Crystal, Space group, System, Functional, Remark, Result, measured
MoNiAu2 (110) surface, #99, 3.9 Å thick film, DFT-PBEsol, -, surface energy σ 1.82 J/m2, -
LiNbO3-type ZnGeO3, R3c, "Fe substituting for Zn, 1 in 8", DFT-HSE06, -, theoretical HOMO-LUMO gap 1.206 eV; net magnetic moment of the simulation cell (spin only) 4 Bohr magnetons; maximum spin magnetic moment on a single atom 3.655 Bohr magnetons, -
FePd2Zn, #123, -, DFT-r2SCAN, -, "near-Fermi-level density of states (DOS, window half-width ≈ 0.2 eV) 0.447 states/eV per atom; mean Fermi velocity ⟨v_F⟩ 5.503 10⁵ m/s; spin polarization around the Fermi energy -52.79 %; maximum spin magnetic moment on a single atom 3.262 Bohr magnetons", -
Mg2Ga2S5, #164, "neutral gallium vacancy defect, 36-atom supercell, elemental reference states", DFT (LDA), doubtful: it includes the strain energy of another functional's geometry, defect formation enthalpy ΔH_f 5.27 eV, -
La2Rh2Pd (101) surface, #127, 5.1 Å thick film, DFT-PBEsol, -, work function Φ 2.94 eV, -
monoclinic disilver carbonate, -, "silver-site iron, 1/12 substitution", DFT-PBEsol, "doubtful: the moment doesn't fit the electron count, so bands are partly filled on this k-mesh", net magnetic moment of the simulation cell (spin only) 3.583 Bohr magnetons; maximum spin magnetic moment on a single atom 3.070 Bohr magnetons, -
Hf2Zr2S5Te3, -, "sulfur-site arsenic (site 3 of 5) in a sheet, 1/15 substitution", DFT-r2SCAN, -, "near-Fermi-level density of states (DOS, window half-width ≈ 0.4 eV) 0.121 states/eV per atom", -
Fe3Al4, I4/mmm, "(100) surface, 4.5 Å film", DFT-PBEsol, -, work function Φ 4.26 eV, -
HfTi2SiO8, #35, -, DFT (LDA), -, theoretical band-gap energy 1.67 eV, -
CuGeAsSe (11-20) surface, #160, 5.9 Å thick film, DFT-PBEsol, -, work function Φ 5.13 eV, -
Nb3In (110) surface, #123, 12.0 Å thick film, HSE12s, -, theoretical band-gap energy 0.00 eV, "bulk Nb3In (Pm-3n): band gap 0 eV (a metal, no gap)"
SrPt2B, #153, -, DFT-HSE06, -, "near-Fermi-level density of states (DOS, window half-width ≈ 0.4 eV) 0.309 states/eV per atom", -
Pd6BBi2, Fm-3m, "Ge substituting for Bi, 1 in 8", DFT-r2SCAN, -, a 8.379 Å; mean distance between the dopant and its 12 nearest neighbours 2.862 Å; change in cell volume per atom -1.581 %, -
Ta3Nb2VC6 (010) surface, #12, 4.7 Å thick film, DFT-HSE06, -, work function Φ 4.07 eV, -
Ti4CoNi3, #38, -, DFT-PBEsol, -, mean atomic volume 13.0 Å^3/atom, -
CaSnBr4, #12, "neutral calcium vacancy defect, 36-atom supercell, elemental reference states", DFT-HSE06, doubtful: it includes the strain energy of another functional's geometry, defect formation enthalpy ΔH_f 6.16 eV, -